Computed values

We ran r²SCAN with a full core hole on an O atom (neighbours In at 2.04 Å (which has 4 O), In at 2.12 Å (5 O), In at 2.15 Å (5 O); 2.58 Å from the defect) at an O vacancy (charge +2; the missing O was bonded to 3 In; nearest metals In at 2.4 Å, In at 2.5 Å, In at 3.0 Å, Zn at 3.1 Å and In at 3.2 Å) in amorphous In-Ga-Zn oxide (In:Ga:Zn = 3:1:1) (1 eV broadening, energy scale calibrated to ZnO's measured peak) (remark: such values missed their lab check; a learned potential made the glass) and found that its O K-edge XANES onset energy at σ = 0.25 Mb is 531.26 eV, its O K-edge XAS intensity-weighted average energy (IWAE, 528–548 eV) is 538.31 eV, its position of the 1st of 2 absorption peaks at the O K edge is 532.5 eV and its energy of the 2nd of 2 maxima in the oxygen K-edge X-ray absorption spectrum is 536.9 eV.
When the reaction Si-H* + AlCl3 → Si-AlCl2* + HCl (ligand exchange on a hydrogen-ended surface) on Si0.5Ge0.5(100)-(2×1), with one H on each dimer atom (1.22 nm² cell) is calculated with HSE06-D3(BJ)//r²SCAN+rVV10 (remark: not checked against measurements; one random arrangement of the alloy), the adsorption energy before reaction (negative if bound) is -0.96 eV, the E(separated products) − E(separated reactants) is 0.69 eV, the energy change from separated reactants to products still adsorbed on the surface is 0.16 eV and the ΔE_des of the gaseous product is 0.54 eV.
We ran hybrid DFT (HSE06) on interstitial silicon (Si(i)) in rock-salt PbSe (remark: a lower state may be missing; spin-orbit coupling matters here, and is left out; this method missed its lab check) and found that its (4+/2+) charge transition level above the VBM is 0.48 eV and its (4+/2+) charge transition level below the CBM is 0.24 eV.
We ran DFT (r2SCAN) on an O atom (bonded to 1 Ga and 2 Zn; 3.02 Å from the defect) at interstitial H (charge +1; as a hydroxyl; nearest metals Zn at 2.2 Å, Ga at 2.3 Å, Zn at 2.4 Å, Zn at 2.6 Å and Ga at 2.6 Å) in amorphous oxide of Ga and Zn in the atomic ratio 1:1 (remark: not checked against measurements; a learned potential made the glass; without the cell's charged background, about 0.2 eV higher per unit of positive charge; with the core hole its sign may differ) and found that its initial-state contribution to the O 1s binding energy shift from the average over O atoms in the defect-free film is -0.19 eV and its initial-state contribution to the O 1s binding energy shift, referenced to the same atom with no defect present is 0.02 eV.
We ran RPBE at r²SCAN's lattice on Si on La's site next to Sr on La's site in hexagonal La2O3 (space group P-3m1) (charge 0, C1 but nearly Cs symmetry, local vibrational mode: the highest of 4, mainly a stretch of O-Si) (remark: its lab check passed, but had no case like this) and found that its ν_harm is 837 cm⁻¹.
We ran RPBE ΔSCF on r²SCAN+rVV10 geometries on a C atom (in a molecule with no bond to the surface; bonded to 2 H, C and Ga; one of 3 alike) of intact adsorbed GaEt3 on bare CoSi2(111), ending in a Si-Co-Si trilayer (coverage 0.91 per nm²) (remark: its lab check passed, but had no case like this; at best metastable, as a reacted form is lower; a charge-transfer final state, so the main line may lie higher) and found that its BE(C 1s) relative to the Fermi edge with single-line experimental calibration is 282.34 eV.
When silver on the lead site (Ag(Pb)) in tetragonal perovskite O3PbTi is calculated with r²SCAN with HSE06 band edges + a polaron self-interaction correction (remark: less sure for a partly filled d or f shell; a charge may not be stable; the host's gap is unsure; this method missed its lab check), the acceptor ionization energy (0/1-) is 0.54 eV and the (0/1-) charge transition level below the CBM is 2.52 eV.
We ran PBE0-D3(BJ)/SMD//B3LYP-D4 on F⁻-induced Si–N bond scission in SiF3-NHSiH3 (a cluster representing silicon nitride) in water (4 additional explicit water molecules, 1 M etchant, associative mechanism) (remark: this method missed its lab check) and found that its Gibbs free energy of the reactant complex relative to the separated reactants at 25 °C is 15.0 kJ mol⁻¹, its ΔG‡(TS1) vs. separated reactants (Si–F formation, 25 °C) is 23.2 kJ mol⁻¹, its G_rel of the 1st intermediate (adduct, T = 25 °C, referenced to separated reactants) is -30.8 kJ mol⁻¹, its relative free energy of TS2 at 25 °C (Si-O bond formation, separated reactants taken as zero) is 8.1 kJ mol⁻¹, its Gibbs free energy change from the separated reactants to the second intermediate, an adduct, at 25 °C is 1.7 kJ mol⁻¹ and its ΔG(separated reactants → TS3) at 25 °C with 2 H transfers in TS3 is 9.7 kJ mol⁻¹.
When the protonolysis reaction RuClF4(g) + HCl(g) → RuCl2F3(g) + HF(g) is calculated with transition-state theory with Eckart tunneling on PW6B95-D3(BJ)//ωB97X-D3(BJ) (remark: the same calculation in ωB97M-V missed its lab check on rates; overstated, as the saddle lies below the reactants), the log10 k_HPL at 100 °C (k in cm³/molecule/s) is -9.8, the log10 k_HPL at 200 °C (k in cm³/molecule/s) is -10.3, the log10 k_HPL at 300 °C (k in cm³/molecule/s) is -10.8 and the log10 k_HPL at 400 °C (k in cm³/molecule/s) is -11.1.
We ran DFT (r2SCAN) on a regular As-As bond near the interface of Al2O3 on As-terminated GaAs(001) (1.5 Å into the GaAs from interface 2, the lower As-terminated (001) face of GaAs against Al2O3, at a site bonded to 1 Al + 1 As + 2 Ga) (remark: one site in one model; shallow levels aren't counted; a lower state of another sort isn't counted) and found that its charge state stable throughout the band gap of GaAs is 0.00 e.
We ran binary-encounter-Bethe (BEB) theory on G0W0 levels//ωB97X-D3(BJ) on gaseous SnH3(CF3) (name: trihydrido(trifluoromethyl)tin) (remark: not checked against measurements) and found that its rate coefficient for ionization by electron impact (Maxwell–Boltzmann distribution, k_BT_e = 2 eV) is 1e-16 m³/s, its rate coefficient for ionization by electron impact (Maxwell–Boltzmann distribution, k_BT_e = 3 eV) is 1.1e-15 m³/s, its rate coefficient for ionization by electron impact (Maxwell–Boltzmann distribution, k_BT_e = 5 eV) is 9.1e-15 m³/s and its rate coefficient for ionization by electron impact (Maxwell–Boltzmann distribution, k_BT_e = 10 eV) is 5.6e-14 m³/s.
We ran hybrid DFT (HSE06) on near-interfacial V_O defect containing 2 added H atoms, m-HfO2(001) on a-SiO2 (2.0 Å from interface 1 on the amorphous SiO2 side) (remark: one site in one model; a nearby site is lower; a lower state of another sort isn't counted; not checked against measurements) and found that its binding energy (positive if bound) relative to 2 separate atoms of interstitial H 3.2 Å into the amorphous SiO2 (Fermi level at the CBM of monoclinic HfO2) is 0.46 eV.
We ran r²SCAN+rVV10 on the band of the in-plane vibration of H bonded to three Mo (mixed with the up-and-down vibration of H bonded to three Mo; 2 modes per cell) at the reacting site after the step OMe* → H2C=O* + H* (earlier: OMe is adsorbed alone) on clean Mo(110) surface (in-plane cell area of 1.1 nm²) (remark: such values missed their lab check in r2SCAN+rVV10; the product may have lower forms) and found that its mean harmonic wavenumber weighted by IR intensity is 822 cm⁻¹ and its vibrational wavenumber in the harmonic approximation with hydrogen exchanged for deuterium is 581 cm⁻¹.
We ran optB88-vdW//rev-vdW-DF2 on the reaction Al(hfac)(CH3)2* → Al(hfac)(CH3)* + CH3* on Al/Cu-terminated θ-CuAl2(101) (hfac: hexafluoroacetylacetonate) (remark: this method puts whole depositions too far uphill) and found that its ΔE_rxn (species adsorbed separately) is -0.33 eV.
When titanium on the silicon site (Ti(Si)) in Ni3Si (space group Pm-3m, #221) is calculated with DFT (r2SCAN) (remark: not checked against measurements), the dissolution energy of Ti with elemental bulk Ti and Si as reference states is 0.14 eV.
When the reaction WF6* → WF5* + F* on Si-terminated tetragonal WSi2(112) precovered with 3.2 N(CH3)2 per nm² (1.24 nm² cell) is calculated with RPBE//rev-vdW-DF2 (remark: the reactant is unbound in this method, so this means little), the forward activation barrier from the adsorbed reactant is 0.56 eV.